formula, symmetry, case, method, remark, substitution energy E_sub [eV]
CsC2N5, C2/c, "point defect B_C (2-fold site), 1 in 8", r2SCAN meta-GGA, -, 1.93
CoGaSn, F-43m, "Zn substituting for Ga, 1 in 8", revTPSS, doubtful: it includes the strain energy of another functional's geometry, 0.45
L10 VIr, -, "point defect Zn_Ir, 1 in 16", SevenNet-l3i5 (machine-learned potential), -, 1.15
Si7CGe6, R3, "point defect Al_Si (site 2 of 3), 1 in 14", rVV10, doubtful: it includes the strain energy of another functional's geometry, -0.05
Mg6Rh2Pt, P-3m1, "Cu substituting for Rh, 1 in 8", r²SCAN+rVV10, -, 1.33
infinite-layer SrCuO2, P4/mmm, "point defect Mg_Sr, 1 in 8", HSE06 hybrid DFT, doubtful: it includes the strain energy of another functional's geometry, 1.91
Ti3Nb2Ru5, P-1, "point defect Zr_Nb, 1 in 6", vdW-DF3-opt2, doubtful: it includes the strain energy of another functional's geometry, -0.74
BaSc2Te4, Cmcm, "Zr substituting for Sc, 1 in 8", r²SCAN+rVV10, -, 1.19
Ag2SnSTe2, Cm, "point defect Se_Te, 1 in 12", TM, doubtful: it includes the strain energy of another functional's geometry, -0.23
SnGe8Si3, P1, "Al substituting for Ge (site 6 of 8), 1 in 16", r2SCAN meta-GGA, -, 0.42
Ag4InBi, F-43m, "point defect Sn_In, 1 in 4", DFT-LDA, doubtful: it includes the strain energy of another functional's geometry, -0.17
Nb4AlSiC2, P-6m2, "point defect Ge_Si, 1 in 4", r2SCAN meta-GGA, -, 0.13
LaBiO4, P2_1/c, "point defect S_O (site 4 of 4), 1 in 16", HSE06 hybrid DFT, -, 2.26
1T-NbS2, P-3m1, "Pd substituting for Nb, 1 in 9", rVV10, -, 3.07
Ca3ScAu4, P4/mmm, "Zn substituting for Au (14-fold site), 1 in 16", MACE-MPA-0 (machine-learned potential), -, 1.12
CuAu-ordered CuAlSe2, -, "point defect Zn_Cu, 1 in 8", PET-OMat-S+D3(BJ) (machine-learned potential), -, 0.06
In6PAs2Sb3, P3m1, "point defect Te_As (site 2 of 2), 1 in 6", r²SCAN+SOC, doubtful: it includes the strain energy of another functional's geometry, 0.26
SrAu8Ag3, Cm, "point defect Li_Ag (next to 3 Ag, 12 Au and 1 Sr), 1 in 9", r2SCAN meta-GGA, -, -0.97
Ag2HgSiS2Se2, Fmm2, "point defect As_S, 1 in 8", GGA-PBEsol, -, 1.32
La3NTe3, C2/m, "point defect P_N, 1 in 4", MACE-MPA-0 (machine-learned potential), -, 2.05
ZrMo2ReS8, Pmm2, "Fe substituting for Mo (site 2 of 2), 1 in 4", vdW-DF-cx, doubtful: it includes the strain energy of another functional's geometry, 1.27
ScNi2Al2, P4/nmm, "point defect Ta_Sc, 1 in 8", MS-B86bl, doubtful: it includes the strain energy of another functional's geometry, 1.63
ZrSn3S4Se4, C2/m, "point defect Te_S (next to 2 Sn and 1 Zr), 1 in 8", N12, doubtful: it includes the strain energy of another functional's geometry, 0.58
Na2AgPbCl6, R3, "S substituting for Cl (site 2 of 2), 1 in 24", r2SCAN meta-GGA, -, 2.20